Computed values

With r2SCAN+U, we obtain for LiNa3NiO6Se (C2, no. 5) an electrons per atom (filled shells, Ni 3d) of 8.2, a band centre from the valence band top (filled shells, Ni 3d) of -2.53 eV, an electrons per atom (filled shells, Se 4p) of 1.5, a band centre from the valence band top (filled shells, Se 4p) of -6.42 eV, an electrons per atom (filled shells, O 2p) of 5.1 and a band centre from the valence band top (filled shells, O 2p) of -2.71 eV. Calculations on Nb2TaV (P4/mmm, no. 123) with r²SCAN yield an electrons per atom (filled shells, Ta 5d) of 4.0, a band centre from the Fermi level (filled shells, Ta 5d) of -1.73 eV, an electrons per atom (filled shells, Nb 4d) of 4.3, a band centre from the Fermi level (filled shells, Nb 4d) of -1.84 eV, an electrons per atom (filled shells, V 3d) of 3.8 and a band centre from the Fermi level (filled shells, V 3d) of -1.53 eV. With r²SCAN, we obtain for GaRh2Ta (I4/mmm, no. 139) an electrons per atom (filled shells, Rh 4d) of 8.3, a band centre from the Fermi level (filled shells, Rh 4d) of -3.52 eV, an electrons per atom (filled shells, Ta 5d) of 3.8, a band centre from the Fermi level (filled shells, Ta 5d) of -3.69 eV, an electrons per atom (filled shells, Ga 4s) of 1.1 and a band centre from the Fermi level (filled shells, Ga 4s) of -7.97 eV. With r²SCAN, we obtain for AgF9Hg2Rb3 (P-3m1, no. 164) an electrons per atom (filled shells, F 2p) of 5.7 and a band centre from the Fermi level (filled shells, F 2p) of -3.67 eV. With r²SCAN, we obtain for GeK2O12Te3 (R-3m, no. 166) an electrons per atom (filled shells, Te 5s) of 0.7, a band centre from the valence band top (filled shells, Te 5s) of -10.06 eV, an electrons per atom (filled shells, Te 5p) of 1.3, a band centre from the valence band top (filled shells, Te 5p) of -5.92 eV, an electrons per atom (filled shells, O 2p) of 5.0 and a band centre from the valence band top (filled shells, O 2p) of -2.55 eV. Calculations on C8H16BaN4O9S2 (P-1, no. 2) with r2SCAN+rVV10 yield an electrons per atom (filled shells, N 2p) of 3.7, a band centre from the valence band top (filled shells, N 2p) of -6.77 eV, an electrons per atom (filled shells, H 1s) of 0.4, a band centre from the valence band top (filled shells, H 1s) of -7.74 eV, an electrons per atom (filled shells, S 3p) of 4.4 and a band centre from the valence band top (filled shells, S 3p) of -1.57 eV. Calculations on La2NSn (Cccm, no. 66) with r2SCAN+rVV10 yield an electrons per atom (filled shells, La 5d) of 1.7, a band centre from the Fermi level (filled shells, La 5d) of -2.41 eV, an electrons per atom (filled shells, La 4f) of 0.2, a band centre from the Fermi level (filled shells, La 4f) of -2.11 eV, an electrons per atom (filled shells, Sn 5s) of 1.5 and a band centre from the Fermi level (filled shells, Sn 5s) of -6.85 eV. With r2SCAN+rVV10, we obtain for Se3SrTe (Pnma, no. 62) an electrons per atom (filled shells, Te 5s) of 1.8, a band centre from the valence band top (filled shells, Te 5s) of -11.86 eV, an electrons per atom (filled shells, Te 5p) of 3.3, an electrons per atom (filled shells, Se 4p) of 4.8 and a band centre from the valence band top (filled shells, Se 4p) of -2.12 eV. Calculations on PdCu3Au7 (P3m1) with r²SCAN yield an electrons per atom (filled shells, Pd 4d) of 9.5, a band centre from the Fermi level (filled shells, Pd 4d) of -2.47 eV, an electrons per atom (filled shells, Cu 3d) of 9.8, a band centre from the Fermi level (filled shells, Cu 3d) of -2.26 eV, an electrons per atom (filled shells, Au 5d) of 9.8 and a band centre from the Fermi level (filled shells, Au 5d) of -4.40 eV. With r²SCAN, we obtain for LaNbSi3 (P63/mmc) an electrons per atom (filled shells, Si 3p) of 2.7 and a band centre from the Fermi level (filled shells, Si 3p) of -3.21 eV. Calculations on AgRh3Sc4 (P4/mmm, no. 123) with r²SCAN yield an electrons per atom (filled shells, Sc 3d) of 1.8, a band centre from the Fermi level (filled shells, Sc 3d) of -2.46 eV, an electrons per atom (filled shells, Rh 4d) of 8.4, a band centre from the Fermi level (filled shells, Rh 4d) of -2.92 eV, an electrons per atom (filled shells, Ag 4d) of 9.8 and a band centre from the Fermi level (filled shells, Ag 4d) of -5.40 eV. With r²SCAN, we obtain for Zr2TiNbO (P4/mmm) an electrons per atom (filled shells, O 2p) of 4.8 and a band centre from the Fermi level (filled shells, O 2p) of -7.39 eV. Calculations on K5P3Si (Pnma, no. 62) with r2SCAN+rVV10 yield an electrons per atom (filled shells, K 3p) of 6.0, a band centre from the valence band top (filled shells, K 3p) of -14.74 eV, an electrons per atom (filled shells, Si 3p) of 2.6, an electrons per atom (filled shells, P 3p) of 4.4 and a band centre from the valence band top (filled shells, P 3p) of -1.55 eV. With r²SCAN, we obtain for HoPtGa (Pnma) an electrons per atom (filled shells, Ga 4p) of 2.3 and a band centre from the Fermi level (filled shells, Ga 4p) of -3.00 eV. Calculations on Na2UZr2Se6 (C2/m) with r2SCAN+rVV10 yield an electrons per atom (filled shells, U 6d) of 2.4, an electrons per atom (filled shells, U 5f) of 3.0, a band centre from the Fermi level (filled shells, U 5f) of -1.00 eV, an electrons per atom (filled shells, Zr 4d) of 2.7, an electrons per atom (filled shells, Se 4p) of 4.6 and a band centre from the Fermi level (filled shells, Se 4p) of -3.78 eV. With r2SCAN+U, we obtain for CeLa3O6 (R-3, no. 148) an electrons per atom (filled shells, La 5d) of 1.2, a band centre from the valence band top (filled shells, La 5d) of -4.81 eV, an electrons per atom (filled shells, La 4f) of 0.2, a band centre from the valence band top (filled shells, La 4f) of -4.08 eV, an electrons per atom (filled shells, Ce 5d) of 1.2 and a band centre from the valence band top (filled shells, Ce 5d) of -4.91 eV.